DFT results

disordered RuO2 layer on Ru(0001), with 3.8 OH per nm² (a model of ruthenium's native oxide) versus amorphous SiO2 with 4.1 OH per nm², initial uptake of tricarbonyl(trimethylenemethane)ruthenium after the inhibitor (dimethylamino)trimethylsilane (100 Pa; a layer with a one-molecule gap in each cell wherever it stays), precursor at 10 Pa; transition-state theory on r²SCAN+rVV10 (no better than guessing on published processes) (remark: this method missed its lab check on sticking probabilities; first steps on ideal surfaces, not a film's selectivity; one patch of a glass that a learned potential made; the reference surface relaxed to a lower form; the slab has a lower form; this approach missed its lab check on selectivity; uptake on SiO2 is rough; uptake on oxidised Ru is rough); log₁₀(r(oxidised Ru)/r(SiO2)), T = 150 °C: 8.1